DFT results

Q: What does r²SCAN give for an Ag interstitial defect in Hf₂B₃ (Cmcm, no. 63) (remark: with one B atom pushed out of its site)?
A: The lattice volume expansion due to a single silver interstitial is 27.0 Å³.

Q: What does r2SCAN+rVV10 give for interstitial Ag in Cd2ZnSe2S (Cmc21)?
A: The lattice volume expansion due to a single silver interstitial is 18.7 Å³ and the Ag-induced change in net cell magnetic moment (one atom added) is 0.00 Bohr magnetons.